Calculated properties

According to PBE0-D3(BJ), gaseous SbH2(OMe) has a d(Sb-H), centre to ligand of 1.724 Å, a d(Sb-O), centre to ligand of 1.961 Å, an intrinsic atomic orbital (IAO) charge of the central Sb atom of 0.72 e and a net atomic charge of the central antimony atom by Bader partitioning of 1.32 e.